formula & symmetry & method & result \\
\hline
RbHf2Br9 & P2/c & r2SCAN+rVV10 & rms vibrational amplitude of rubidium along a single axis at T = 298 K 0.233 Å; rms vibrational amplitude of hafnium along a single axis at T = 298 K 0.135 Å; rms vibrational amplitude of bromine along a single axis at T = 298 K 0.167 Å \\
AgAuTeS3 & P21/m & r2SCAN & rms vibrational amplitude of silver along a single axis at T = 298 K 0.156 Å; rms vibrational amplitude of gold along a single axis at T = 298 K 0.101 Å; rms vibrational amplitude of tellurium along a single axis at T = 298 K 0.115 Å; rms vibrational amplitude of sulfur along a single axis at T = 298 K 0.114 Å \\
CuInSnS4 thiospinel & Imma & r2SCAN & rms vibrational amplitude of copper along a single axis at T = 298 K 0.121 Å; rms vibrational amplitude of indium along a single axis at T = 298 K 0.097 Å; rms vibrational amplitude of tin along a single axis at T = 298 K 0.089 Å; rms vibrational amplitude of sulfur along a single axis at T = 298 K 0.087 Å \\
BaIn2Te2S2 & Cccm & r2SCAN+rVV10 & rms vibrational amplitude of barium along a single axis at T = 298 K 0.136 Å; rms vibrational amplitude of indium along a single axis at T = 298 K 0.129 Å; rms vibrational amplitude of tellurium along a single axis at T = 298 K 0.129 Å; rms vibrational amplitude of sulfur along a single axis at T = 298 K 0.128 Å \\